Crystal & System & Functional & min. O-Cu interatomic distance, d_min [Å] & QTAIM (Bader) atomic charge of the O solute [e] & Expansion normal to the boundary relative to the clean boundary [Å] \\
\hline
O at the Σ5 (210)[001] symmetric tilt grain boundary in fcc Cu & interstitial, 3.5 solute atoms per nm² & r2SCAN & 1.95 & -1.11 & 0.17 \\